An indium-on-scandium substitution (In_Sc) in Sc4C3 (No. 220) (1 of 16 replaced) was studied in HSE06, where its calculated largest Eg near the Fermi energy equals 1.081 eV and its calculated energy separation between the highest filled and lowest empty states equals 1.081 eV.

A manganese-on-titanium substitution (Mn_Ti) in MgTiFe4 (No. 216) (1 of 4 replaced) was studied in r2SCAN (remark: doubtful), where its lattice parameter along the a axis equals 6.904 angstrom, its ⟨d⟩ from the doped site to its 16 NNs equals 2.885 angstrom and its volumetric strain based on volume per atom equals 0.689 %.

Within HSE06, a neutral La vacancy in LaPtInGa2 (P4/nmm) (30-atom cell) is found to have an average DOS within approximately ±0.4 eV of the Fermi level of 0.401 states/eV per atom.

The (100) surface plane of Co4Ni5 (No. 139) (film 14.7 angstroms in thickness) was studied in r²SCAN+rVV10, where its electron work function equals 4.60 eV.

RbSeO4F (No. 2) was studied in SevenNet-l3i5 (machine-learned potential), where its formation energy from the elements equals -0.86 eV per atom.

Within r2SCAN, LaY2In3Se6 (C2/m) is found to have a V/N of 29.7 Å³ per atom.

Cs2SnZn2Te4 (No. 12) was studied in N12-SX, where its calculated Eg^dir equals 1.456 eV.

Pb substituting for Al (13-fold site) in Mn2FeAl3 (P4/mmm) (1 in 12) was studied in PBEsol, where its ΔE_sub equals 2.86 eV.

Hf2SnS5Te (No. 156) was studied in HSE06+D3(BJ), where its average DOS within approximately ±0.4 eV of the Fermi level equals 0.094 states/eV per atom.

Within MGGAC, a bismuth-on-tellurium substitution (Bi_Te) (site 6 of 7) in W2Mo2STe7 (No. 1) (1 of 14 replaced) (remark: doubtful: the moment doesn't fit the electron count, so bands are partly filled on this k-mesh) is found to have a calculated largest Eg near the Fermi energy of 0.420 eV and a calculated energy separation between the highest filled and lowest empty states of 0.000 eV.

NiPt3Cu12 (No. 229) was studied in LDA, where its average DOS within approximately ±0.4 eV of the Fermi level equals 0.551 states/eV per atom.

Within HISS, a two-dimensional (2D) nanosheet of HfZr2TiS8 (No. 6) (1L) is found to have an electron effective mass of 0.54 m₀.

Within PBEsol+DMFT, a neutral Co vacancy in RhCo2 (Fd-3m) (24-atom cell) is found to have a largest persistent d-electron local moment in the paramagnet of 1.010 μ_B and a largest instantaneous d-shell magnetic moment of 1.712 μ_B.

An antimony-on-tin substitution (Sb_Sn) in Pb3SnS4 (No. 6) (1 of 4 replaced) was studied in r²SCAN+rVV10 (remark: doubtful: this method may have relaxed the cell to another structure than the given one), where its ΔE_sub equals 1.07 eV.

MoW2Ni3P3 (No. 38) was studied in LDA (remark: doubtful: it includes the strain energy of another functional's geometry), where its enthalpy of mixing ΔH_mix from the P-62m end members WNiP and MoNiP equals -2.113 meV per atom.

A zinc-on-indium substitution (Zn_In) in InGa2AlP4 (No. 25) (1 of 4 replaced) was studied in PBEsol, where its calculated largest Eg near the Fermi energy equals 1.314 eV and its calculated energy separation between the highest filled and lowest empty states equals 0.000 eV.

Within r2SCAN, a neutral tin antisite on the lead site (Sn_Pb) (next to 6 S) in Pb4SnS4Se (No. 12) (30-atom cell, μi = μi(pure element)) is found to have a defect formation energy of 0.54 eV.

Within r2SCAN, YRh2PdGa4 (No. 166) is found to have an average DOS within approximately ±0.4 eV of the Fermi level of 0.399 states/eV per atom.

Within TM, the (010) surface plane of SnSi6C (No. 8) (film 7.3 angstroms in thickness) is found to have an IP of 4.58 eV.

An iodine-on-selenium substitution (I_Se) in kesterite-type CZTSe (1 of 20 replaced) was studied in WC (remark: doubtful), where its total magnetization of the cell equals 0.217 μ_B and its highest spin magnetic moment among all atomic sites equals 0.034 μ_B.

Within PET-OMat-S (machine-learned potential), WTiSiC3 (No. 156) is found to have a formation energy from the elements of 0.12 eV per atom.

Within r²SCAN+rVV10, a zinc-on-silicon substitution (Zn_Si) in reidite (zirconium silicate) (No. 88) (1 of 8 replaced) is found to have a ΔE_sub of 8.48 eV.

A neutral Nb vacancy (15-fold site) in Nb3AlC (Cmcm) (30-atom cell) was studied in HISS, where its average DOS within approximately ±0.4 eV of the Fermi level equals 0.368 states/eV per atom.

Within HSE06, the (010) surface plane of SnGe3Se3Te (No. 8) (film 10.1 angstroms in thickness) is found to have an IP of 5.09 eV.